Q: What does r²SCAN+rVV10 give for CaMnO3 (010) [Pnma] with a BaO (100) [Fm-3m] overlayer?
A: The work of separation is 3.03 J/m², the minimum interfacial distance is 1.94 Å and the potential step due to the interface dipole is -3.99 eV.

Task: estimate the DFT (r2SCAN) result for Sb3Pt on an amorphous ZrO2 substrate (remark: a learned potential made the glass).
Answer: work function Φ of the detached electrode 4.47 eV and W_sep (unrelaxed) 0.281 J/m²

Q: What does r²SCAN+rVV10 give for YNiSb (110) [F-43m] with a C (111) [Fd-3m] overlayer, lattice match 2?
A: The minimum interfacial distance is 1.98 Å.

Task: estimate the r²SCAN+rVV10 result for I4/mmm HfH2(101) on Fm-3m GeTe(100) (remark: this method failed a lab check: work of separation).
Answer: work of separation 1.49 J/m²

Q: What does r²SCAN+rVV10 give for MgF2 (110) [P42/mnm] with a SnS2 (0001) [P-3m1] overlayer, lattice match 2?
A: The work of separation is 0.232 J/m², the minimum interfacial distance is 2.91 Å and the potential step due to the interface dipole is -0.0826 eV.

Q: What does r²SCAN+rVV10 with HSE06 band edges give for a film of Na2HgO2 (110) [I4/mmm] on InP (110) [F-43m]?
A: The VBM of Na2HgO2 relative to InP is -2.40 eV and the CBM of Na2HgO2 relative to InP is -0.988 eV.

Q: What does r²SCAN+rVV10 give for Zr5Si3 (10-10) [P63/mcm] with an YRh2 (100) [Fd-3m] overlayer?
A: The work of separation is 3.82 J/m², the minimum interfacial distance is 2.29 Å and the contact potential is 0.597 eV.

Task: estimate the r²SCAN+rVV10 with HSE06 band edges result for a film of Xe (100) [Fm-3m] on Ag2BaSnS4 (001) [I222].
Answer: VBM of Xe relative to Ag2BaSnS4 -3.00 eV and CBM of Xe relative to Ag2BaSnS4 2.65 eV

Q: What does dielectric-dependent PBE0 give for an amorphous TbN0.39O0.91/4H-SiC gate stack (remark: a learned potential made the glass; 4f levels left out)?
A: The computed E_g of the dielectric is 3.20 eV.

Task: estimate the r²SCAN+rVV10 result for InN (0001)A [P63mc] with a NiMnSb (111) [F-43m] overlayer.
Answer: minimum interfacial distance 1.92 Å and potential step due to the interface dipole 0.878 eV

Q: What does r²SCAN+rVV10 give for Ag(111) on BiOCl(001) (matlockite structure) (remark: this method failed a lab check: a work of adhesion's change between two substrates)?
A: The work of separation is 0.430 J/m², the adhesion work (no more than twice the surface energy of the metal) is 0.427 J/m² and the contact angle (CA) is 131 deg.

Task: estimate the DD-r²SCANH with spin-orbit coupling result for Cu2GaAlS4 (space group I-4, no. 82).
Answer: E_g^dir − E_g (DD-r2SCANH) 0.00 eV

Task: estimate the r²SCAN+rVV10 result for MgS (100) [Fm-3m] with a FeNi (100) [P4/mmm] overlayer, lattice match 2 (remark: this method failed a lab check: work of separation).
Answer: work of separation 1.92 J/m²

Q: What does DFT (r2SCAN) give for Ti3Al on an amorphous HfO2 substrate (remark: a learned potential made the glass; this method failed a lab check: effective work function on HfO₂)?
A: The effective work function of the metal on the dielectric is 3.52 eV.

Q: What does DFT (r2SCAN) give for Y4Ti3SnO14 (space group R-3m, no. 166)?
A: The misfit strain for the best simple lattice match to Si(001) is 7.1 %.

Q: What does r²SCAN+rVV10 with HSE06 band edges give for a film of PtO2 (010) [Pnnm] on WSe2 (0001) [P63/mmc]?
A: The VBM of PtO2 relative to WSe2 is -1.07 eV and the CBM of PtO2 relative to WSe2 is -0.373 eV.

Q: What does r²SCAN with HSE06 band edges give for NiSi2 on Cd2SeTe(110) (remark: this method failed a lab check: a barrier's change between two contacts on one III–V crystal; this method failed a lab check: a barrier's change between two nitrides or other such compounds on Si or Ge)?
A: The electron barrier height is 0.0742 eV and the hole barrier height is 1.02 eV.

Q: What does r²SCAN+rVV10 give for CdTe (110) [F-43m] with a CaZrO3 (001) [Pnma] overlayer?
A: The work of separation is 0.501 J/m², the minimum interfacial distance is 2.23 Å and the potential step due to the interface dipole is -0.751 eV.

Task: estimate the r²SCAN+rVV10 result for YSe (100) [Fm-3m] with a SrHg (100) [Pm-3m] overlayer, lattice match 2.
Answer: work of separation 0.981 J/m², minimum interfacial distance 3.18 Å and contact potential 1.29 eV

Q: What does r²SCAN+rVV10 give for InGaSb2 (100) [P-4m2] [zincblende (110)] with a Sr3P2O8 (01-12) [R-3m] overlayer, lattice match 2?
A: The work of separation is 0.345 J/m², the minimum interfacial distance is 2.22 Å and the potential step due to the interface dipole is -0.667 eV.

Q: What does r²SCAN+rVV10 with HSE06 band edges give for a Pt (100) [Fm-3m]/PbS (100) [Fm-3m] stack (remark: this method failed a lab check: a barrier's change between two metals on one substrate)?
A: The hole barrier height is 0.433 eV.

Task: estimate the r²SCAN+rVV10 with HSE06 band edges result for a Fe (100) [Im-3m]/InGaSb2 (001) [P-4m2] [zincblende (100)] stack (remark: this method failed a lab check: a barrier's change between two metals on one substrate).
Answer: electron barrier height 0.181 eV and hole barrier height -0.0683 eV

Task: estimate the r²SCAN+rVV10 with HSE06 band edges result for Fm-3m NdS(100) on P63/mmc WSe2(0001) (remark: this method failed a lab check: a barrier's change between two metals on one substrate; 4f levels left out).
Answer: electron barrier height 0.360 eV and hole barrier height 1.06 eV

Q: What does r²SCAN+rVV10 give for AlAs (110) [F-43m] with a CaSnO3 (10-14) [R-3] overlayer?
A: The work of separation is 1.80 J/m², the minimum interfacial distance is 1.78 Å and the potential step due to the interface dipole is -0.794 eV.